First-principles data

crystal & space group & case & functional & remark & result \\
\hline
C2H5 adspecies on the Si-terminated (011) surface of IrSi (cell axes b < a < c) & - & - & rev-vdW-DF2 & this method missed its lab check & ΔE_f [CH4(g)/H2(g) reference] 0.37 eV \\
monoclinic HfO2 & - & barium dopant on a hafnium site, net spin moment: 0 μB for charge 0, 1 μB for charge -1 & HSE & one charge is never the lowest (negative U); the host also self-traps holes; such energies were too low in their lab check & E_opt (vertical), hole photoionization to the valence band from charge 0 5.67 eV \\
hexagonal Ti2AlC & P63/mmc, #194 & interstitial cobalt (Co_i) diffusion & optB86b-vdW on r²SCAN geometries & - & magnetic moment of Co at the transition state 0.17 μB \\
surface reaction Mo(H2O)N(ads) → MoN(ads) + H2O(ads) on Mo/N-terminated β-Mo2N(001) & - & - & RPBE//rev-vdW-DF2 & this method puts whole depositions too far uphill & energy change of the surface reaction, each species adsorbed on its own 0.41 eV \\
first intermediate on the reaction path for Ti–O cleavage by HF2⁻(aq) in TiO2 modeled as the Ti(OH)2F-OTi(OH)3 cluster & - & 3 further explicit waters, etchant at 1 mol/L, a path on which the metal first binds the new group; at this point: with the bond whole and a new group other than water on the metal & B3LYP-D4/C-PCM & - & Ti–O_LG distance (LG: leaving group) 1.819 angstrom \\
low-cristobalite SiO2(101) with 4.9 single silanol groups per square nanometre & - & reaction O-H* + HfBr4 → O-HfBr3* + HBr (first ligand exchange), slab model with a 1.63 nm² lateral cell & r²SCAN+rVV10 & not checked against measurements & precursor-state adsorption energy before reaction (negative = bound) -1.11 eV; reaction energy with both reactants and products at infinite separation -0.53 eV; E_rxn at the most stable site found (separated products vs. separated reactants) -0.63 eV; product-complex energy relative to the separated reactants (products adsorbed, not yet desorbed) -0.80 eV; energy needed to release the adsorbed product into the gas phase 0.26 eV \\
single Zn atom on freestanding h-BN monolayer with a 21.8° tilt grain boundary of pentagon-heptagon (5-7) pairs containing N-N bonds & - & as adsorbed, incident from above & r²SCAN+rVV10 & this method missed its lab check & z − z_mid, with z_mid the mid-plane of the sheet 3.05 angstrom \\
AlN(10-10), with one NH2 on each top Al and one H on each top N, after adsorbing 1.1 HF per nm² & - & periodic surface cell, 0.93 nm² in area & r²SCAN+rVV10 & - & vacuum-level shift ΔE_vac from the unmodified surface, with the slab-interior potential as reference 0.06 eV \\
Ga2O3 with an amorphous structure & - & O atom (bonded to 3 Ga; 2.99 Å from the defect) at interstitial H (charge +1; as a hydroxyl; nearest metals Ga at 2.4 Å, Ga at 2.5 Å, Ga at 2.7 Å, Ga at 3.1 Å and Ga at 3.3 Å) & r²SCAN & not checked against measurements; a learned potential made the glass; includes a lasting rearrangement of the glass; without the cell's charged background, about 0.2 eV higher per unit of positive charge; with the core hole its sign may differ & O 1s XPS binding energy shift (initial-state approximation) referenced to the mean of all O sites in the defect-free film 0.10 eV; initial-state contribution to the O 1s binding energy shift, referenced to the same atom with no defect present -0.01 eV \\
amorphous BN with sp² bonding & - & one H2 molecule, lowest-energy site in one cell, centered 3.05 Å from the nearest atom of the pristine glass, shortest contact H–B 2.97 Å & rev-vdW-DF2 on r²SCAN+rVV10 geometries & not checked against measurements; the glass is a bond-switching model; for the intact gas, which may also react with the glass & solution energy (relative to the free gas, negative if bound) -0.18 eV \\
first intermediate in the aqueous cleavage of the Si-N bond of SiF3-N(SiH3)2 (a cluster model of silicon nitride) by HO2⁻ (keeping its O-O bond) & - & 3 further explicit waters, etchant at 1 mol/L, associative path; at this point: adduct & B3LYP-D4/C-PCM & - & Si–N_LG distance (LG: leaving group) 1.746 angstrom; internuclear separation R(Si–O) of the new bond 1.721 angstrom; angle between the newly formed bond and the leaving-group bond 123 deg \\
otherwise H-covered 4H-SiC(000-1) with bilayer steps & - & reaction SiCl3CH3(g) → SiCl2CH3* + Cl* (dissociative adsorption; SiCl2CH3 goes to the C atom and Cl to the Si atom) at an atom of a step's edge and a top atom bonded to it (bare Si and bare C), 2.62 nm² cell & HSE06-D3(BJ)//r²SCAN+rVV10 & not checked against measurements & precursor-state adsorption energy before reaction (negative = bound) -0.71 eV; reaction energy ΔE, separated reactants → product -3.58 eV \\
the gas-phase reaction Cu(acac)2 + H2O → Cu(OH)(acac) + Hacac & - & acac: acetylacetonato & PBE0-D3(BJ) & not checked against measurements & molar enthalpy of reaction, Δ_rH_m, at 298 K 98.0 kJ/mol; reaction entropy at a temperature of 298 K and a pressure of 1 bar 59 J/(mol K) \\
phosphosilicate glass with one P to eight Si (modelled as Si32P4O74) & - & reaction Si-O + NH3 → Si-NH2 + H-O of one molecule with one Si-O bond, mean over 3 typical bonds & rev-vdW-DF2 on r²SCAN+rVV10 geometries & the same calculation in r2SCAN+rVV10 missed its lab check on reaction energies; the glass is a bond-switching model; at some sites the attacked bond doesn't fully break & reaction energy ΔE referenced to the isolated molecule and the bare glass, negative if favorable 0.79 eV \\
bare Cu(111) & - & reaction [C2H5O]* + Hf(NMe2)4 → NMe2* + [C2H5O]Hf(NMe2)3 (Hf(NMe2)4 = tetrakis(dimethylamido)hafnium) at a full inhibitor layer of ethanol (bound by EtOH → C2H5O* + ½ H2; 4.7 per nm²), 1.48 nm² cell & rev-vdW-DF2//r²SCAN+rVV10 & not checked against measurements; from a constrained structure, not a true saddle & saddle-point energy relative to the isolated reactants 0.11 eV; reaction barrier from the adsorbed state 0.65 eV \\
one Zn atom on suspended single-layer 1T-SnS2 with a closest-spaced pair of V_S, one per face & - & where the adatom comes to rest & r²SCAN+rVV10 & - & Bader charge of Zn 0.50 e; Zn magnetic moment (Hirshfeld) 0.00 μB; total magnetic moment 0 μB; d_min(Zn–S) 2.34 angstrom; d_min(Zn–Sn) 2.64 angstrom \\